First-principles data

trigonal barium magnesium tantalate (Ba<sub>3</sub>MgTa<sub>2</sub>O<sub>9</sub>) (P-3m1) by evGW0 → calculated band gap 5.69 eV
monoclinic In<sub>2</sub>Tm<sub>13</sub> (C2/m) by DFT (r2SCAN) → atomic volume 28.7 Å3/atom
trigonal Be<sub>2</sub>MgN<sub>2</sub> (P-3m1) by DFT (r2SCAN) → mass per unit volume 3.09 g cm⁻³, energy relative to the most stable decomposition products -93 meV atom⁻¹, atomization energy per atom 4.99 eV per atom
monoclinic Ca<sub>3</sub>O<sub>12</sub>PbTi<sub>4</sub> (Pm), neutral oxygen vacancy, O-rich by DFT (r2SCAN) → E<sub>f</sub> 5.26 eV